Ni3CuAl2 (Cmmm), neutral Ni vacancy (next to 6 Al, 2 Cu and 4 Ni), 36-atom cell by HISS -> density of states within about 0.4 eV of the Fermi level 0.280 states/eV per atom
RbLiCdS2 (C2/m), (010) facet, 4.2-Å-thick slab by HISS -> computed smallest direct gap 3.752 eV
MgMnRh2 (P4/mmm), neutral manganese on the rhodium site (MnRh), 32 atoms per supercell, pure elements as reference by PBEsol -> defect formation energy 1.2 eV
LaPdP (P63/mmc), (11-20) facet, 8.5-Å-thick slab by HSE06 -> computed smallest direct gap 0.678 eV
MgCu5 (C2/m), (100) facet, 11.6-Å-thick slab by r2SCAN+D3(BJ)-ATM -> work function 4.3 eV
RbMnCl2Br (I4/mcm), neutral Mn vacancy, 40-atom cell, from the pure elements by LDA (remark: doubtful: it includes the strain energy of another functional's geometry) -> defect formation energy 1.8 eV
zinc-blende AlAs (F-43m), Fe substituting for Al, 1 in 27 by DD-RSH-CAM (remark: doubtful: the step to a band edge, which was taken from another method's bands, may not hold here) -> computed widest gap near the Fermi level 2.292 eV, computed gap between filled and empty levels 2.292 eV [experiment: undoped AlAs (zincblende, F-43m): band gap 2.15 eV (300 K, indirect)]
WMo3S4Se4 (P-6m2) by DD-PBE0 -> computed widest gap near the Fermi level 1.048 eV, computed gap between filled and empty levels 1.048 eV
In4N2PSb (Amm2), tellurium dopant on an antimony site (TeSb), 1 of 4 replaced by r2SCAN+SOC -> density of states within about 0.4 eV of the Fermi level 0.145 states/eV per atom
Mo2VO6 (P42/mnm), (001) facet, 4.2-Å-thick slab by AM05 -> electron affinity 4.6 eV
HgSbTeI (Cm) by PET-OMat-S (machine-learned potential) -> bulk modulus 14 GPa
SiGe5N8 (Pm) by PBEsol+D3 -> computed widest gap near the Fermi level 2.504 eV, computed gap between filled and empty levels 2.504 eV
CaAg2GeF8 (Cmmm), (010) facet, 7.6-Å-thick slab by HISS -> electron affinity 3.3 eV
TiV6Mn2 (C2/m), (100) facet, 17.6-Å-thick slab by LDA (remark: doubtful: it includes the strain energy of another functional's geometry) -> surface energy 3.5 J/m²
PbAl2ZrO6 (P-3m1), (11-20) facet, 5.2-Å-thick slab by HSE06 -> electron affinity 2.3 eV
Ti2CF2 MXene, free-standing 2D crystal, number of layers: 2 by HSE06+D3(BJ) -> density of states within about 0.2 eV of the Fermi level 0.276 states/eV per atom
chalcopyrite CuAlS2 (I-42d), tin dopant on a copper site (SnCu), 1 of 10 replaced by r²SCAN -> substitution energy 3.6 eV
TaNbVGe2 (Pmc21) by PET-OMAD-S (machine-learned potential) -> transverse speed of sound in a polycrystal 2.879 km/s, elastic Debye temperature 384.0 K
L21 MnCo2Al, (110) facet, 4.0-Å-thick slab by PBEsol -> work function 4.8 eV
CrCo4Ga3 (P4/mmm), tin dopant on a gallium site (SnGa) (14-fold site), doped with 8.33% tin by r²SCAN (remark: doubtful: the cells may be in different spin or electronic states, so their differences needn't come from the stated change) -> density of states within about 0.4 eV of the Fermi level 0.495 states/eV per atom, spin polarisation near the Fermi level 35.89 %, net spin moment of the cell 17.35 μB, largest spin moment on one atom 1.925 μB
BaPtSi3 (I4mm), (100) facet, 6.6-Å-thick slab by GAM (remark: doubtful: it includes the strain energy of another functional's geometry) -> surface energy 0.7 J/m²
Sr2Pt3AuGe4 (P-4m2), neutral Ge vacancy (site 2 of 3), 30-atom cell, from the pure elements by r2SCAN+SOC (remark: doubtful: it includes the strain energy of another functional's geometry) -> defect formation energy 1.3 eV
Hf6MnZn5 (Immm), (001) facet, 20.5-Å-thick slab by PBEsol -> surface energy 1.9 J/m²
LaTa2Fe3 (P4/mmm), (110) facet, 4.3-Å-thick slab by optPBE-vdW -> density of states within about 0.2 eV of the Fermi level 1.183 states/eV per atom, spin polarisation near the Fermi level -26.08 %, largest spin moment on one atom 1.641 μB
VGeO4 (I-4), neutral Ge interstitial, 30-atom cell by PBEsol -> density of states within about 0.4 eV of the Fermi level 0.326 states/eV per atom, spin polarisation near the Fermi level 96.46 %, net spin moment of the cell 7 μB, largest spin moment on one atom 1.332 μB
Co4PtNi3 (R3m), Mn substituting for Co (site 2 of 4), 6.25% Mn by r²SCAN -> density of states within about 0.4 eV of the Fermi level 0.973 states/eV per atom, spin polarisation near the Fermi level -70.22 %, net spin moment of the cell 40.68 μB, largest spin moment on one atom 3.515 μB
KYSiSe2S2 (P21) by r2SCAN50 -> computed band gap 6.0 eV
SrSb2 (P21/m), (110) facet, 9.5-Å-thick slab by HSE06 -> computed band gap 0.0 eV
baddeleyite-type TaNO, copper dopant on a tantalum site (CuTa), 1 of 8 replaced by r²SCAN -> lattice constant a 4.991 Å, lattice constant b 4.982 Å, lattice constant c 5.197 Å, mean distance from the doped site to its 7 nearest neighbours 2.119 Å, change in volume per atom -0.193 %
MnCo2Pd3Ni9 (Cm) by GAM -> density of states within about 0.4 eV of the Fermi level 1.267 states/eV per atom, spin polarisation near the Fermi level -71.58 %, largest spin moment on one atom 3.468 μB
YNbO4 (P2/c), (010) facet, 10.8-Å-thick slab by BEEF-vdW -> electron affinity 4.0 eV
CsHgBrI2 (P21/m), (010) facet, 6.7-Å-thick slab by HSE06 -> electron affinity 3.2 eV